Calculated properties

[DFT (PBEsol)] tetragonal BaGaAlSe4 (space group P4/nbm, no. 125): theoretical band-gap energy = 1.76 eV
[DFT-LDA] hexagonal Ir5In (space group P-62m, no. 189): theoretical band-gap energy = 0.00 eV
[hybrid DFT (HSE06)] monoclinic Na2PbGeSe4 (space group Cm, no. 8), (010) biaxial strain, ε∥ = +2.25%, ε⊥ = 0: theoretical band-gap energy = 2.21 eV
[DFT (r2SCAN)] W2TaMo3 (space group P4mm): theoretical band-gap energy = 0.00 eV
[r2SCAN+rVV10+SOC] trigonal ZrPt2S2Te4 (space group P3m1, no. 156), (0001) plane strained biaxially by +2.25%: theoretical band-gap energy = 0.00 eV
[MS2] tetragonal PtGeSi (space group P4/nmm, no. 129): theoretical band-gap energy = 0.00 eV
[GW (G0W0 from r2SCAN)] Cs2K2Mg4Bi3Sb (space group I4mm): theoretical band-gap energy = 1.34 eV
[hybrid DFT (HSE06)] MgLi2SbS4 (space group I-42m): theoretical band-gap energy = 0.00 eV